{"compound": "monatomic chlorine adsorbed on the (110) facet of RhAl terminated by both Al and Rh after uptake of 8.9 oxygen adatoms per square nanometer", "system": "1.01 nm² of surface per periodic cell", "method": "rev-vdW-DF2", "remark": "this method missed its lab check on clean surfaces; the surface itself rearranges; may include a further rebuilding of the surface", "binding energy to the surface (negative if bound) [eV]": -3.59, "change in E_ads with respect to the pristine surface (positive = less strongly bound) [eV]": -0.04}
{"compound": "m-zirconium dioxide", "system": "strontium–carbon defect pair (Sr_Zr–C_O), charge -1, spin 1/2, on the O site with 3 Zr at a mean 2.09 Å, about C1 symmetry, nucleus: O with 3 Zr at 2.07 to 2.10 Å, 2.76 Å from the atom with the most spin", "method": "r2SCAN on HSE06 geometries", "∫(ρ↑ − ρ↓) dV over the atom's Voronoi cell [electrons]": 0.031}
{"compound": "O_i near the interfaces of the ZrO2/SiO2/Si(001) stack", "system": "0.2 Å into the amorphous SiO2 from interface 3, the second interface of SiO2 with ZrO2, bonded to 1 O + 2 Zr at charge 0, bonded to 2 Zr at charge -2", "method": "hybrid DFT (HSE06)", "remark": "one site in one model; one charge is only metastable; the defect moves or rebonds away from this site; not converged with the cell's size; its depth differs with its charge; this method missed its lab check", "energy of the -1/-2 charge transition level above the valence-band maximum of silicon [eV]": -1.35, "trap depth below the Si conduction band, -1/-2 transition [eV]": 2.48, "(-1/-2) charge transition level above the a-ZrO2 VBM [eV]": 1.95, "(-1/-2) charge transition level below the CBM of amorphous ZrO2 [eV]": 3.12, "(-1/-2) charge transition level above the a-SiO2 VBM [eV]": 2.49, "(-1/-2) charge transition level below the CBM of amorphous SiO2 [eV]": 4.98}
{"compound": "hydroxylated monoclinic HfO2(-111), with 2.3 terminal OH and 2.3 bridging OH per nm²", "system": "surface O atom (bonded to Hf, and to Zr of the adsorbate; accepting an H bond from O; level with the adsorbate-free surface's top heavy atom) beside the adsorbed product of the step O-H* + ZrCp(NMe2)3 → O-Zr(C5H5)(NMe2)2* + HNMe2, coverage 0.76 per nm²", "method": "PBEsol ΔSCF on r2SCAN+rVV10 geometries", "remark": "its lab check passed, but had no case like this; the product may have lower forms", "O 1s core ionization energy (relative to the vacuum level of the surface with no adsorbate, calibrated using one experimental peak) [eV]": 534.87, "E_B(O 1s) − E_B(substrate O 1s) [eV]": -0.48}
{"compound": "cubic yttria", "space_group": "#206", "system": "calcium–aluminum defect pair (Ca_Y–Al_Y), charge 0, spin 1/2, on the Y site with 6 O at a mean 2.28 Å and the Y site with 6 O at a mean 2.28 Å, about C1 symmetry, nucleus: Y with 6 O at 2.23 to 2.38 Å, 2.28 Å from the atom with the most spin", "method": "PBEsol on HSE06 geometries", "remark": "a lower, rearranged state exists", "∫(ρ↑ − ρ↓) dV over the atom's Voronoi cell [electrons]": -0.007}
{"compound": "gas-phase Ir(hfac)(CO)2 + SiH2Cl2 oxidative addition yielding IrH(SiHCl2)(hfac)(CO)2", "system": "hfac: hexafluoroacetylacetonate", "method": "ωB97X-D3(BJ)", "r_Si–H (broken bond, product geometry) [Å]": 2.62, "Mayer bond order (MBO) of the cleaved Si–H bond in the product": 0.08, "r_Ir–Si (new bond, product geometry) [Å]": 2.32, "Mayer bond order between the newly bonded Ir and Si atoms in the product": 0.95, "r_Ir–H (new bond, product geometry) [Å]": 1.60, "Mayer bond order between the newly bonded Ir and H atoms in the product": 0.82}
{"compound": "silver diffusion along the CSL heterointerface of Cu(111) and N-terminated TaN(0001) in the WC structure", "system": "surface cell ratio 4:3, misorientation 30°, ε1 = -0.6% and ε2 = -0.6% in TaN", "method": "RPBE", "remark": "the same calculation in r2SCAN missed its lab check; an idealized interface", "activation energy for diffusion along [-101] (including any defect formation energy) [eV]": 0.81, "activation energy for diffusion along [1-21] (including any defect formation energy) [eV]": 0.81, "change in diffusion activation energy from bulk to boundary (direction of lowest activation energy) [eV]": -0.75, "minimum Q_gb plus segregation energy, relative to lattice diffusion [eV]": -0.83}
{"compound": "cubic Al2Sc", "space_group": "#227", "system": "free-standing 0.95 nm diameter [110] nanowire, longitudinal transport at 300 K, one 21-atom Al14Sc7 unit per period, from projections onto atom-centered spheres", "method": "DFT (r2SCAN)", "remark": "magnetic here, unlike the bulk, perhaps spuriously; another spin state competes", "relative contribution of under-coordinated atoms to the ballistic conductance [%]": 82.0}
{"compound": "pristine Al(111) slab", "system": "band of the symmetric C-H stretch of CH3 bonded to N (2 modes per cell) at the reacting site after the step SiMe3* → SiMe2* + Me* (earlier: SiMe3(NMe2) dissociates at its bond to NMe2), cell covering 1.1 square nanometres", "method": "rev-vdW-DF2", "remark": "not checked against measurements; the product may have lower forms", "I_IR per cell (E ⊥ surface) [km/mol]": 11}
{"compound": "gaseous Cr(CO)4(NH3)", "system": "name: amminetetracarbonylchromium", "method": "B2GP-PLYP-D3(BJ)//ωB97X-D3(BJ)", "remark": "not checked against measurements; the double hybrid and the other functionals disagree; this method's vertical and adiabatic electronic energies are in an impossible order, so at least one is poor", "ionization energy without geometry relaxation [eV]": 8.30}
{"compound": "CH2 adsorbed on the Ru(0001) surface precovered with 2.9 × 10^14 CH2CHCH2/cm²", "system": "1.02 nm² of surface per periodic cell", "method": "rev-vdW-DF2", "d_min(C–Ru), adsorbate C to surface Ru [Å]": 2.06, "d_min(H–Ru), adsorbate H to surface Ru [Å]": 1.84, "largest C-H bond length inside the adsorbate [Å]": 1.20}
{"compound": "bare Si(100) slab with p(2×2) dimer buckling", "system": "C atom (bonded to 2 H, N and C; C-N 1.46 Å, C-C 1.53 Å; one of 2 alike) of intact adsorbed Zr(NEtMe)4, θ = 0.42 nm⁻²", "method": "r2SCAN ΔSCF on r2SCAN+rVV10 geometries", "remark": "its lab check passed, but had no case like this; partly dissociated, with a bond stretched by over 18%", "C 1s core ionization energy (relative to the vacuum level of the surface with no adsorbate, calibrated using one experimental peak) [eV]": 290.61}